According to HISS, TaPt<sub>2</sub>Ni [I4/mmm, No. 139] has a density of electronic states g(E) within roughly 0.2 eV on either side of the Fermi level of 0.288 states/eV per atom and a mean magnitude of the group velocity on the Fermi surface of 7.204 10⁵ m/s.
At the r²SCAN level, FeMnNi [I4mm] (on the lattice of FePdNi) shows a density of electronic states g(E) within roughly 0.2 eV on either side of the Fermi level of 0.317 states/eV per atom, a mean magnitude of the group velocity on the Fermi surface of 6.080 10⁵ m/s, a spin polarisation of the electronic states near the Fermi level of -7.50 % and a maximum local spin moment of 3.672 μB.
At the PBEsol level, Y<sub>3</sub>AuZn<sub>2</sub> [P-3m1, No. 164] shows a density of electronic states g(E) within roughly 0.2 eV on either side of the Fermi level of 0.802 states/eV per atom, a polycrystalline shear modulus in the Voigt-Reuss-Hill approximation of 35.28 GPa, a polycrystalline Young's modulus (Hill) of 91.77 GPa, a second-order elastic constant C<sub>11</sub> of 129.6 GPa, a second-order elastic constant C<sub>12</sub> of 53.45 GPa and a second-order elastic constant C<sub>13</sub> of 48.63 GPa.
At the GW (G₀W₀@PBEsol) level, Zn2TiSnO6 [R3] (on the lattice of Zn2HfSnO6) shows a calculated band gap of 3.90 eV.
According to r²SCAN, Be<sub>2</sub>Si<sub>2</sub>As<sub>3</sub>P [C2, No. 5] has a ρ<sub>calc</sub> of 3.734 g cm⁻³, a mean distance to the closest neighbouring atom of 2.232 Å, a cell parameter a of 11.77 Å, a b lattice parameter of 5.283 Å, a c-axis lattice parameter of 5.276 Å and a conventional-cell β of 116.5 degrees.
At the HSE06 level, InAl<sub>5</sub>AsSb<sub>5</sub> [P3m1, No. 156] (at 3 GPa) shows a calculated E<sub>g</sub> (direct) of 1.351 eV.
At the PBEsol level, K<sub>2</sub>Mg<sub>3</sub>SnP<sub>4</sub> [C222, No. 21] shows a formation energy from the elements of -0.50 eV atom⁻¹.
According to TASK, PdNiGe [P4/nmm, No. 129] has a density of electronic states g(E) within roughly 0.2 eV on either side of the Fermi level of 0.152 states/eV per atom.
At the PET-OMat-S+D3(BJ) (machine-learned potential) level, MnZn<sub>3</sub>Te<sub>4</sub> [P-42m, No. 111] (+0.8% biaxial strain in the (110) plane) shows a maximum phonon frequency at Γ (simulation cell) of 213.7 cm^-1, an E<sub>strain</sub> of 0.979 meV atom⁻¹ and an average in-plane stress (σ<sub>xx</sub> + σ<sub>yy</sub>)/2 (tensile > 0) of 0.661 GPa.
According to HSE06, MgTaRu2 [P4/mmm] has a mean atomic volume of 15.2 Å³ per atom.
At the r²SCAN level, Sc<sub>5</sub>Ga<sub>3</sub>N<sub>8</sub> [Immm, No. 71] shows a direction-averaged hole mass m<sub>h</sub> (harmonic mean) of 0.411 mₑ.
According to HSE06, chalcopyrite BeGeN<sub>2</sub> has a cell parameter a of 4.166 Å, a c-axis lattice parameter of 8.417 Å, a ρ<sub>calc</sub> of 4.985 g cm⁻³ and a mean distance to the closest neighbouring atom of 1.790 Å.
At the r²SCAN level, Ag3InAl2Se6 [I-4] shows a mean atomic volume of 25.7 Å³ per atom.
At the PBEsol level, Al<sub>4</sub>AsSb<sub>3</sub> [Amm2, No. 38] (at 1 GPa) shows a mean atomic volume of 27.2 Å³ per atom.
According to PBEsol, Zn<sub>4</sub>SSe<sub>2</sub>Te [P-4m2, No. 115] has a compression modulus of 64 GPa.
At the vdW-DF3-opt2 level, KCo<sub>2</sub>P<sub>2</sub> [I4/mmm, No. 139] shows a mean atomic volume of 17.2 Å³ per atom.
At the PET-MAD-S 1.6+D3(BJ) (machine-learned potential) level, Li<sub>2</sub>AgBiBr<sub>6</sub> [R3, No. 146] shows a compression modulus of 26 GPa.
According to rVV10, GeBiSe<sub>3</sub> [P-31m, No. 162] has a compression modulus of 29 GPa.
At the HSE06 level, YLaAl<sub>4</sub> [F-43m, No. 216] (on the lattice of YScAl4) shows a density of electronic states g(E) within roughly 0.2 eV on either side of the Fermi level of 0.549 states/eV per atom.
According to r²SCAN, InLuZn [P-62m, No. 189] has a formation energy from the elements of -0.46 eV atom⁻¹.
At the PBEsol level, YAl2InO6 [R-3] shows a second-order elastic constant C<sub>33</sub> of 245.7 GPa, a second-order elastic constant C<sub>44</sub> of 51.11 GPa, a ν<sub>VRH</sub> of 0.285, a longitudinal sound velocity v<sub>l</sub> (polycrystalline) of 7.280 km/s, a speed of sound (shear waves, polycrystal) of 3.990 km/s and a Debye temperature from elastic constants of 576.6 K.
According to SCAN, lutetium monotelluride [P-6m2, No. 187] (on the lattice of ZrTe) has a density of electronic states g(E) within roughly 0.2 eV on either side of the Fermi level of 0.892 states/eV per atom and a mean magnitude of the group velocity on the Fermi surface of 4.103 10⁵ m/s.
According to LDA, Cs<sub>2</sub>LiRhF<sub>6</sub> [P-3m1, No. 164] has a formation energy from the elements of -2.57 eV atom⁻¹.
At the HSE06 level, YCuSSe [Cmm2, No. 35] shows a ρ<sub>calc</sub> of 4.978 g cm⁻³, a mean distance to the closest neighbouring atom of 2.572 Å, a cell parameter a of 8.865 Å, a b lattice parameter of 9.333 Å, a c-axis lattice parameter of 4.249 Å and an avg. NN distance at the Cu site (4 neighbors) of 2.530 Å.
At the MGGAC level, VMoNbS<sub>6</sub> [Cm, No. 8] (+2% biaxial strain in the (001) plane) shows a density of electronic states g(E) within roughly 0.2 eV on either side of the Fermi level of 0.411 states/eV per atom.
At the LDA (VWN) level, Ag<sub>3</sub>Al [Cmmm, No. 65] shows a calculated band gap of 0.00 eV.
According to PBEsol, LiNbIrIn [F-43m, No. 216] has a second-order elastic constant C<sub>44</sub> of 103.5 GPa, a ν<sub>VRH</sub> of 0.305, a longitudinal sound velocity v<sub>l</sub> (polycrystalline) of 5.013 km/s, a speed of sound (shear waves, polycrystal) of 2.656 km/s and a Debye temperature from elastic constants of 353.9 K.
At the rVV10 level, Zr<sub>3</sub>S<sub>2</sub>Se<sub>4</sub> [R3, No. 146] (+1% uniaxial strain along [0001]) shows a frequency of the lowest Γ-point optical mode (negative values denote imaginary frequencies) of 59.18 cm^-1.
At the LDA level, ScPdAg [Cmcm, No. 63] (on the lattice of ScPdZn) shows a density of electronic states g(E) within roughly 0.2 eV on either side of the Fermi level of 0.580 states/eV per atom.
According to LDA, MgScNS [P4/mmm, No. 123] has a frequency of the lowest Γ-point optical mode (negative values denote imaginary frequencies) of -197.8 cm^-1.
At the HSE03 level, LaNiO2 [P4/mmm] shows a calculated band gap of 0.00 eV.
According to MS0, GaAl<sub>2</sub>N<sub>2</sub>P [Cm, No. 8] (+1.2% biaxial strain in the (100) plane) has a calculated band gap of 0.87 eV.